First-principles data

r²SCAN+U run on Fe2CrVO6 in R3 finished: net magnetization = 0.00 Bohr magnetons per atom
hybrid DFT (HSE06) run on LiTiPtGa in I-4m2, #119 finished: net magnetization = 0.00 Bohr magnetons per atom
hybrid DFT (HSE06) run on Tl2CdSiTe4 in I-42m, #121 finished: net magnetization = 0.00 Bohr magnetons per atom
hybrid DFT (HSE06) run on zircon-type HfSiO4 finished: net magnetization = 0.00 Bohr magnetons per atom
DFT (r2SCAN) run on Ba3RuOH6 in P4/mbm, #127 finished: net magnetization = 0.00 Bohr magnetons per atom
rev-vdW-DF2 run on BaCaSbI in R3m, #160 finished: net magnetization = 0.00 Bohr magnetons per atom
r²SCAN+D4 run on CdZrTe2I2 in P-3m1, #164 finished: net magnetization = 0.00 Bohr magnetons per atom
DFT (r2SCAN) run on Ru2ZrGe in Fm-3m finished: net magnetization = 0.00 Bohr magnetons per atom
DFT (r2SCAN) run on Bi2O3 in I-43m, #217 finished: net magnetization = 0.00 Bohr magnetons per atom
r²SCAN+U run on Bi2CoMnO6 in P21/c, #14 finished: net magnetization = 0.60 Bohr magnetons per atom
DFT (r2SCAN) run on CaPr2Ni2 in P-6m2, #187 (remark: 4f moments left out) finished: net magnetization = 0.04 Bohr magnetons per atom
DFT (r2SCAN) run on Cs3Ag in P-62m, #189 (remark: the magnetic order is undecided) finished: net magnetization = 0.08 Bohr magnetons per atom
DFT (r2SCAN) run on V3CuZn in P4/nmm, #129 finished: net magnetization = 0.00 Bohr magnetons per atom
DFT (r2SCAN) run on MgGeAsP in I212121, #24 finished: net magnetization = 0.00 Bohr magnetons per atom
DFT (r2SCAN) run on CoNi4Be8 in C2/m, #12 finished: net magnetization = 0.00 Bohr magnetons per atom
HSEsol run on MnGeO4 in Pmn21 finished: net magnetization = 0.00 Bohr magnetons per atom
hybrid DFT (HSE06) run on Ca3V2O8 in P21/c finished: net magnetization = 0.00 Bohr magnetons per atom
DFT (r2SCAN) run on tetragonal TlInSe2 in I4/mcm finished: net magnetization = 0.00 Bohr magnetons per atom
PBE0 run on CaTa2O6 in P-3, #147 finished: net magnetization = 0.00 Bohr magnetons per atom
DFT (r2SCAN) run on K3Na2LiAsP17 in P1, #1 finished: net magnetization = 0.00 Bohr magnetons per atom
DFT (r2SCAN) run on La2TaNbO2N4 in P1, #1 finished: net magnetization = 0.00 Bohr magnetons per atom
DFT (r2SCAN) run on Nb4As3N in P63/mmc, #194 finished: net magnetization = 0.00 Bohr magnetons per atom
DFT (r2SCAN) run on MnFePt2 in Pmmm, #47 finished: net magnetization = 0.00 Bohr magnetons per atom
r²SCAN+rVV10 run on AgInS2 in Pna21, #33 finished: net magnetization = 0.00 Bohr magnetons per atom